DFT results

With DD-PBE0 on HSE06 geometries, we obtain for the $\mathrm{Cu_{Ge}}$ defect in rutile germanium oxide (P4$_2$/mnm) (charge -2, spin 1/2, about C2h symmetry, nucleus: Ge with 6 O at 1.80 to 1.93 Å, 2.83 Å from the atom with the most spin, mean of 2 alike) a ⁷³Ge quadrupolar coupling constant of -30.3 MHz and a net unpaired spin inside the atomic Voronoi polyhedron of 0.000 electrons.